DFT results

* PtLaGe$_{2}$(001) surface (Cmcm), d$_{slab}$ = 11.0 Å: HISS vacuum work function 4.0 eV
* Pd$_{4}$MgSr$_{2}$Sb$_{3}$ (P$\bar{4}$m2): HSE06 electronic DOS in a window of about ±0.4 eV centered on the Fermi energy 0.328 states/eV per atom
* Ir3SeSTe4 (Cm): LAK electronic DOS in a window of about ±0.4 eV centered on the Fermi energy 0.180 states/eV per atom
* RuMnTa$_{2}$(110) surface (P4/mmm), d$_{slab}$ = 8.7 Å: PBEsol computed band gap 0.0 eV
* Ba3Au2Zn2P4 (P-3m1): r²SCAN electronic DOS in a window of about ±0.4 eV centered on the Fermi energy 0.146 states/eV per atom
* TaAg$_{3}$SSe$_{3}$ (R3m), Au dopant on an Ag site, sublattice concentration 1/12: DD-RSH-CAM computed widest gap in the density of states around E$_{F}$ 3.117 eV, computed HOMO-LUMO gap 3.117 eV
* W$_{2}$MoO$_{8}$ (Amm2): r²SCAN heat of formation -2.2 eV atom⁻¹
* 1T-silicon ditelluride (P$\bar{3}$m1), Pd dopant on a Si site, sublattice concentration 1/9: r²SCAN electronic DOS in a window of about ±0.4 eV centered on the Fermi energy 0.317 states/eV per atom
* Pd$_{6}$TiSc (P4/mmm), neutral Pd vacancy (next to 8 Pd and 4 Ti), 32-atom host supercell, chemical potentials taken from the elemental phases: HSE06 (remark: doubtful: it includes the strain energy of another functional's geometry) ΔE$_{f}$ 2.2 eV
* W$_{3}$Nb$_{4}$(010) surface (Cm), d$_{slab}$ = 4.8 Å: r²SCAN γ$_{surf}$ 3.2 J/m^2
* Al$_{3}$CrLa$_{2}$(10$\bar{1}$0) surface (P6$_{3}$/mmc), d$_{slab}$ = 4.9 Å: r2SCAN+rVV10 (remark: doubtful: it includes the strain energy of another functional's geometry) γ$_{surf}$ 1.1 J/m^2
* Ta6MnFeIr8 (Immm): PBEsol cell volume per atom 15 Å³/atom
* Al$_{3}$CuPd$_{2}$La$_{3}$(10$\bar{1}$0) surface (P$\bar{6}$2m), d$_{slab}$ = 6.3 Å: BLYP electronic DOS in a window of about ±0.2 eV centered on the Fermi energy 0.632 states/eV per atom
* TaWN (P4/nmm), (100) surface, 4.6 Å film: SevenNet-0 (machine-learned potential) γ$_{surf}$ 2.8 J/m^2
* PdNbSi (Pnma), Pb dopant on a Nb site, doped with 12.5% lead: LDA electronic DOS in a window of about ±0.4 eV centered on the Fermi energy 0.602 states/eV per atom
* NiAs-type MgTe (P63/mmc), (11-20) surface, 8.4 Å film: PET-MAD-S 1.6 (machine-learned potential) γ$_{surf}$ 0.2 J/m^2
* Pb$_{3}$MgS$_{2}$Se$_{2}$ (Pmm2), neutral S vacancy (next to 6 Pb), 32-atom host supercell, chemical potentials taken from the elemental phases: SevenNet-0 (machine-learned potential) ΔE$_{f}$ 1.3 eV
* SnZnCoRh (F$\bar{4}$3m): vdW-DF-cx heat of formation -0.2 eV atom⁻¹
* InOsO$_{4}$ (P2$_{1}$/c): SCAN (remark: doubtful: it includes the strain energy of another functional's geometry) heat of formation -1.3 eV atom⁻¹
* MgCuZn2Se4 (I-42m), (100) surface, 5.6 Å film: r2SCAN+D3(BJ) (remark: doubtful: it includes the strain energy of another functional's geometry) γ$_{surf}$ 1.2 J/m^2
* ZnPdYb(001) surface (Pnma), d$_{slab}$ = 7.8 Å: N12 electronic DOS in a window of about ±0.2 eV centered on the Fermi energy 0.459 states/eV per atom
* TeSe(010) surface (P2$_{1}$2$_{1}$2$_{1}$), d$_{slab}$ = 16.4 Å: r²SCAN vacuum work function 5.0 eV
* BaMg2AuAg (I4mm): SG4 electronic DOS in a window of about ±0.4 eV centered on the Fermi energy 0.523 states/eV per atom
* Mo$_{2}$Ti(110) surface (I4/mmm), d$_{slab}$ = 6.6 Å: r2SCAN+SOC electronic DOS in a window of about ±0.2 eV centered on the Fermi energy 1.114 states/eV per atom